Crystal; Space group; Case; Method; Remark; Result; experiment
AlCl3 (aluminium trichloride); -; sheet; DFT (r2SCAN); -; conduction band minimum below the vacuum level 2.03 eV; -
HfWO4; P4/mmm, #123; -; revTPSS; -; electronic DOS in a window of about ±0.2 eV centered on the Fermi energy 0.720 states/eV per atom; -
SnSSe; Cm, #8; (001) plane strained biaxially by +1.6%; PBE+D3(BJ); -; "maximum distance from S to its first-shell neighbors 2.639 Å; lattice strain Δd/d0 of the (001) planes -1.758 %"; -
SnGe; P3m1, #156; (0001) plane strained biaxially by +2.4%; DFT-PBE; -; electronic DOS in a window of about ±0.2 eV centered on the Fermi energy 0.098 states/eV per atom; -
InGaAlP3; P3m1, #156; -; GFN1-xTB (tight binding); -; stiffness matrix element C44 28.83 GPa; -
SmMn6Ge4Si2; P6/mmm; -; DFT-PBE; -; cell volume per atom 14.4 Å^3/atom; -
TaSbO5; Pmc2_1, #26; -; DFT-PBE; -; average electron effective mass 0.97 m₀; -
8H-zinc monosulfide; -; (0001) plane strained biaxially by +0.8%; DFT-PBE; -; computed direct band gap 1.962 eV; unstrained ZnS (8H, P63mc): band gap = 3.83 eV
CuReO4 (copper(I) perrhenate); Fd-3m, #227; -; DFT-PBEsol; -; average electron effective mass 2.48 m₀; -
ScSbSTe2; -; sheet; DFT-PBE; doubtful; conduction band minimum below the vacuum level 4.50 eV; -
Fe2InSb; P-6m2, #187; -; DFT-PBE; -; magnetic moment per atom 0.98 μB/atom; -
sulvanite-type copper tantalum selenide; -; under uniaxial strain of -1.5% in the [111] direction, other dimensions fixed; DFT-PBE; -; energy relative to the unstrained structure 1.600 meV/atom; -
cubic dimagnesium germanide; -; -; DFT (r2SCAN); -; "Poisson's ratio (Voigt–Reuss–Hill average) 0.160; longitudinal wave velocity of the polycrystalline aggregate 6.263 km/s; transverse elastic wave velocity in the polycrystal 3.983 km/s; Debye temperature (elastic) 468.3 K"; Debye temperature = 492 K (single crystal, from elastic constants)
CuAsBr4; C2/m, #12; -; PBE+D3(BJ); without LO-TO splitting; highest Γ-point phonon frequency 222 cm-1; -
Na3SbS4 (sodium tetrathioantimonate); I-43m, #217; +6.75% [001]/[110] shear strain; DFT-PBEsol; -; "energy relative to the unstrained structure 1.151 meV/atom; shear component of the stress tensor 0.301 GPa"; -
HfZr2NbS8; Pmm2, #25; -; DFT-PBEsol; -; "D_calc 4.247 g/cm^3; average nearest-neighbour interatomic distance 2.498 Å; unit-cell edge length a 3.531 Å; b-axis length 6.306 Å; unit-cell parameter c 12.47 Å; mean distance d_avg of the 8 nearest atoms from the Nb site 2.744 Å"; -